Computed values

PbSrKr₂F₆ (Fm3̄m, No. 225)
functional: r2SCAN
total magnetic moment per atom: 0.0 μ_B/atom

MnNiSe₂ (Pna2₁, No. 33)
functional: r2SCAN
total magnetic moment per atom: 0.8 μ_B/atom